Calculated properties

crystal & symmetry & method & shear modulus (VRH average) [GPa] & VRH Young's modulus [GPa] & elastic tensor component C11 [GPa] & elastic tensor component C12 [GPa] & elastic tensor component C44 [GPa] & Hill-averaged Poisson ratio \\
\hline
L12 TaCo3 & Pm-3m, cubic & MACE-MPA-0 (machine-learned potential) & 116.6 & 301.1 & 343.2 & 189.6 & 154.2 & 0.292 \\